[PBE] LaIr2 (space group Fd-3m), neutral La vacancy, 24-atom cell (remark: doubtful: the average over energy may be far from the value at the Fermi level itself, and can even change the other way): mean density of states in a window of roughly ±0.4 eV centred on EF = 0.769 states/eV per atom
[PBEsol] (110) ordered PtCd₀.₅Zn₀.₅ surface (space group P4/mmm), d_slab = 4.1 Å: mean density of states in a window of roughly ±0.2 eV centred on EF = 0.371 states/eV per atom
[PBE] ordered Sc₀.₂₅In₀.₇₅N (space group P4/mmm), neutral antisite indium on the scandium sublattice (InSc), -3% biaxial (001) strain, 32-atom supercell, elemental reference states (remark: doubtful: it includes the strain energy of another functional's geometry): E_f = 4.3 eV
[PBEsol] Au₃Co (space group Pm-3m), neutral boron in an interstitial position (Bᵢ), supercell size: 32 atoms: maximum host-atom displacement = 0.173 Å
[PBEsol] CuNi (space group P4/nmm), neutral vacant nickel site (VNi), supercell size: 32 atoms: average outward displacement of the defect's nearest neighbors = -0.027 Å, maximum host-atom displacement = 0.046 Å
[vdW-DF-C09] (001) CuAg surface (space group C2/m), d_slab = 8.6 Å (remark: doubtful: it includes the strain energy of another functional's geometry): γ_surf = 1.7 J m-2
[rev-vdW-DF2] r-boron nitride, 2D sheet, thickness of 2 layers: cleavage energy = 0.4 J m-2
[PBE] (110) TlCsClI surface (space group P4mm), d_slab = 3.5 Å: E_vac − E_VBM = 4.9 eV
[rigid-ion Morse (force field)] (001) Ruddlesden-Popper distrontium titanate surface, d_slab = 6.3 Å: γ_surf = 0.7 J m-2
[r2SCAN+rVV10] PtSnSe₄, neutral vacant tin site (VSn) in a sheet, supercell of 36 atoms at an in-plane biaxial strain of -2%, chemical potentials of the pure elements (remark: doubtful: it includes the strain energy of another functional's geometry): E_f = 4.6 eV
[r2SCAN] GaInSeTe (space group R3m), 2D sheet, thickness of 3 layers (remark: doubtful): electron band mass = 0.15 m_e
[r2SCAN+rVV10] α-mercury(II) sulfide: calculated largest energy gap near the Fermi level = 1.477 eV, calculated E_gap (HOMO-LUMO) = 1.477 eV; vs measured: band gap = 2.0 eV (red form)
[LDA] ordered MoS₁.₅Te₀.₅ (space group P3m1), neutral vacant sulfur site (VS) (site 1 of 3), 24 atoms per supercell, pure elements as reference (remark: doubtful: it includes the strain energy of another functional's geometry): E_f = 3.7 eV
[PBEsol] Ti2NbTa2C5 (space group C2/m), neutral Ti vacancy, 30-atom cell, from the pure elements (remark: doubtful: it includes the strain energy of another functional's geometry): E_f = 6.5 eV
[vdW-DF-C09] (100) PdCo₆ surface (space group C2/m), d_slab = 12.6 Å: net magnetic moment μ = 1.5 μB per atom
[r2SCAN] Cu4Al3 (space group R-3m), (11-20) surface, 5.4 Å film: mean density of states in a window of roughly ±0.2 eV centred on EF = 0.393 states/eV per atom